DFT (r2SCAN) predicts that Sc8CoAu2 (C2/m) has a states at the Fermi level per eV per atom of its element (Sc 3d) of 0.51, a states at the Fermi level per eV per atom of its element (Co 3d) of 0.29 and a states at the Fermi level per eV per atom of its element (Au 5d) of 0.054.
r2SCAN+rVV10 predicts that C21H15NS (P-1) has an electrons per atom (filled shells, S 3p) of 3.8 and a band centre from the valence band top (filled shells, S 3p) of -3.78 eV.